Calculated properties

LDA run on TaNO in C2/m, (110) slab, 7.4 Å thick film finished: electron affinity χ = 4.33 eV
HSE06@PBE run on rocksalt silver(I) chloride, (001) slab, 8.4 Å thick film finished: electron affinity χ = 4.09 eV [measured: AgCl (Fm-3m): electron affinity 3 eV]
PBEsol run on stishovite (silicon dioxide) in P42/mnm, (100) slab, 4.2 Å thick film finished: electron affinity χ = 4.35 eV [measured: SiO2 (amorphous): electron affinity 0.9 eV (298 K)]
PBE run on SrCd2As2 in P-3m1, (0001) surface, 22.0 Å film finished: electron affinity χ = 4.06 eV
PBEsol run on cadmium metastannate in C2/m, (001) slab, 7.0 Å thick film finished: electron affinity χ = 6.32 eV
PBEsol run on trigonal potassium fluorogermanate, (10-10) slab, 19.5 Å thick film finished: electron affinity χ = 1.41 eV
PBEsol run on BiSbTe3, two-dimensional (2D) nanosheet finished: electron affinity χ = 4.37 eV
HSE06@PBE run on α-bismuth(III) selenide, two-dimensional (2D) nanosheet, 2L finished: electron affinity χ = 4.94 eV
r2SCAN+rVV10 run on Hf2TeSe3 in P-3m1, sheet, 2 layers finished: electron affinity χ = 5.14 eV
revPBE run on indium(III) antimonide, (110) slab, 7.0 Å thick film finished: electron affinity χ = 4.21 eV [measured: electron affinity 4.59 eV (single crystal, (110) face, photoelectric threshold minus gap)]
HSEsol run on InTe, sheet finished: electron affinity χ = 3.60 eV
r2SCAN+rVV10 run on lead(II) sulfite in P21/m, (010) slab, 8.0 Å thick film finished: electron affinity χ = 3.34 eV